Formula, Symmetry, Case, Method, Remark, Result
sodium aurate, Cmcm, "Co(Au), substituted fraction x = 1/8", r²SCAN+rVV10, -, calculated widest gap near the Fermi level 1.437 eV; calculated gap between filled and empty levels 1.437 eV
CrRh3, P6_3/mmc, "(0001) surface plane, film 6.3 angstroms in thickness", mBEEF, doubtful, density of states within about 0.2 eV of the Fermi level 1.271 states/eV per atom; spin polarisation near the Fermi level 45.32 %; largest spin moment on one atom 3.495 μB
TaW3Si8, C2/m, -, rev-vdW-DF2, -, density of states within about 0.4 eV of the Fermi level 0.210 states/eV per atom
Rh6Ni5Pt3, Amm2, -, PET-OMat-S (machine-learned potential), -, bulk modulus 216 GPa
SnPtS3Se, C2/m, "S(Se)[0], 48 atoms per supercell, pure elements as reference", PET-OMAD-S (machine-learned potential), -, formation energy -0.04 eV
SrSiO3, P-1, "Ba substituting for Sr (site 3 of 3), 1 in 6", GGA-PBEsol, -, substitution energy 0.01 eV
Ta6Cr5Mn, Immm, "(001) surface, 19.4 Å film", SevenNet-0 (machine-learned potential), -, surface energy 3.02 J/m²
RbScHgBr6, P312, -, GGA-PBEsol, -, volume 35.9 Å³ per atom
MgCd6SeTe6, R3m, -, HSE, -, formation energy -0.69 eV per atom
HfNb2VC4, I4/mmm, -, MACE-MPA-0 (machine-learned potential), -, elastic constant C44 150.0 GPa; Poisson's ratio (Hill average) 0.241; longitudinal speed of sound in a polycrystal 7.823 km/s; transverse speed of sound in a polycrystal 4.568 km/s; elastic Debye temperature 675.6 K
AgAuP2O4, Pm, -, rev-vdW-DF2, -, formation energy -1.17 eV per atom
ZnHgBa4Cu2O8, I4/mmm, -, MACE-MPA-0 (machine-learned potential), -, shear modulus (Hill average) 24.31 GPa; Young's modulus (Hill average) 64.45 GPa; highest zone-centre vibration of the computed cell 726.3 cm⁻¹; energy of mixing from HgBa2CuO4 and ZnBa2CuO4 in the P4/mmm structure -1.418 meV/atom; Poisson's ratio (Hill average) 0.326; longitudinal speed of sound in a polycrystal 3.956 km/s
Zr2PdS4, I4_1/amd, "Zr(Pd)[0], 28-atom supercell", HSE, "doubtful: the moment doesn't fit the electron count, so bands are partly filled on this k-mesh", calculated gap between filled and empty levels 0.000 eV; net spin moment of the cell 0.500 μB; largest spin moment on one atom 0.209 μB
Hf2RuRh, Fm-3m, "neutral H interstitial, 32-atom cell, from the pure elements", PET-MAD-S 1.6 (machine-learned potential), -, formation energy 0.08 eV
RbSrCl3, Pnma, "(100) surface plane, film 7.9 angstroms in thickness", PET-OMat-S (machine-learned potential), -, surface energy 0.22 J/m²
MgCuP, P6_3mc, -, r²SCAN, -, lattice constant a 3.955 Å; lattice constant c 6.578 Å; density 4.429 g/cm³; mean distance to the nearest neighbour 2.461 Å; shortest distance between two atoms 2.374 Å
Ta7NbC4, P3m1, "N(C) (site 4 of 4), substituted fraction x = 1/16", LDA, -, calculated gap between filled and empty levels 0.000 eV
double perovskite Sr2LuBiO6, -, "Hf(Lu), substituted fraction x = 1/4", PET-MAD-S 1.6 (machine-learned potential), -, substitution energy -1.07 eV
Cd2Hg4Zn6Te5Se7, C2, -, MACE-MPA-0 (machine-learned potential), -, formation energy -0.46 eV per atom
Rh4CuAl3, Pmmm, "Co substituting for Rh (next to 8 Al and 6 Rh), 1 in 16", BEEF-vdW, -, density of states within about 0.4 eV of the Fermi level 0.420 states/eV per atom
Ta3WRu2, Imma, -, HISS, -, calculated band gap 0.00 eV
KPbF2Br, Cmcm, "(110) surface, 10.8 Å film", N12-SX, doubtful: it includes the strain energy of another functional's geometry, surface energy 0.25 J/m²
ZrNi2Si2, I4/mmm, "Ga(Si), dopant: Ga, 25%", r²SCAN+rVV10, -, density of states within about 0.4 eV of the Fermi level 0.640 states/eV per atom
MgCdZn2Te4, R3m, "(11-20) surface, 6.6 Å film", r²SCAN, -, surface energy 0.32 J/m²
Hf2ZrTiTe8, C2/m, -, r²SCAN+D3(BJ), -, mean spacing of the layers 6.732 Å
RuRh2Pd, P4/mmm, "(110) surface plane, film 7.6 angstroms in thickness", LDA (VWN), -, density of states within about 0.2 eV of the Fermi level 1.331 states/eV per atom
CaZnIn, P31m, "Ni(Zn), substituted fraction x = 1/9", r²SCAN, -, lattice constant c 4.592 Å; mean distance from the doped site to its 6 nearest neighbours 2.635 Å; change in volume per atom -1.197 %
Sc3N2, P-3m1, "H(i)[0], 35-atom cell, Sc-rich growth conditions", r²SCAN, -, formation energy -0.68 eV
sodium tetraiodoaluminate, I-4, -, GGA-PBEsol, without LO-TO splitting, highest zone-center phonon frequency 334 cm⁻¹
CsHSe, R3m, "(11-20) surface plane, film 8.4 angstroms in thickness", GGA-PBEsol, -, ionization potential 4.36 eV
CsSnSe3, P-1, "(100) surface plane, film 17.7 angstroms in thickness", r²SCAN, -, mean distance to the nearest neighbour 2.734 Å; distance between the film's outermost nuclei 15.79 Å; shortest distance between two atoms 2.402 Å
Si2GeSn, R3m, "V(Ge)[0] (site 1 of 2), 32 atoms per supercell, pure elements as reference", r²SCAN, -, formation energy 1.86 eV